Computed values

Crystal & Symmetry & Case & Method & Remark & Pd-105 anisotropic hf coupling b (A$_{parallel}$ = a$_{iso}$ + 2b) [MHz] \\
\hline
4H-SiC & P63mc & Pd on Si's site, 4H polytype, charge +1, spin 1/2, on the hexagonal site of Si, about C3v symmetry, nucleus: Pd with 4 C at 2.02 to 2.09 Å, part of the defect, 2.09 Å from the atom with the most spin & r²SCAN on HSE06 geometries & transition-metal guests' couplings missed their lab check; the orbital term is left out, and may be large & -30.9 \\